Calculated properties

compound & symmetry & system & functional & remark & result \\
\hline
triclinic RbAsCl$_{3}$F & P1, #1 & ε$_{biax}$ = -4.5% in the (001) plane, all other strains zero & SevenNet-l3i5 (machine-learned potential) & doubtful: it relaxed to a cell whose proportions differ from the given one's by over 8% & energy relative to the unstrained structure 9.360 meV atom⁻¹; ⟨σ$_{∥}$⟩ (tension positive) -1.247 GPa \\
In2Al2N3P & Cm & +1.5% uniaxial strain along [001] & DFT (LDA) & - & energy relative to the unstrained structure 1.717 meV atom⁻¹; σ$_{uniaxial}$ (tensile > 0) 2.508 GPa \\
orthorhombic MgCdZn$_{4}$Se$_{2}$Te$_{4}$ & C222, #21 & shear strain of +1.2% between the [100] and [010] directions & DFT-PBEsol & - & energy relative to the unstrained structure 0.302 meV atom⁻¹; shear stress τ 0.289 GPa \\
BaCaIn2Al2Te8 & P422 & -2% biaxial strain in the (001) plane & DFT-PBEsol & - & energy relative to the unstrained structure 4.653 meV atom⁻¹; ⟨σ$_{∥}$⟩ (tension positive) -1.146 GPa \\